Computed values

Crystal & Space group & Functional & Calculated maximum gap around the Fermi energy [eV] & Calculated gap between the highest occupied and lowest unoccupied levels [eV] \\
\hline
Mg$_{2}$CdZn$_{5}$O$_{8}$ & P3m1 & r²SCAN-L & 0.455 & 0.455 \\
In$_{4}$Al$_{3}$P$_{6}$As & R3m & HSE06 hybrid DFT & 1.872 & 1.872 \\